Simulation summary

Crystal; Theory; Volume added by the dopant [Å³]; Energy left once the dopant is taken out [eV]; Volume change left once the dopant is taken out, in size [Å³]
a-Ti₀.₃₃Si₀.₆₇/Si contact sample #2 with Si-site Sb in the film (site #1, neighbors 2 × Ti, 3 × Si); DFT-r2SCAN; 14.4; 0.0010; 0.00027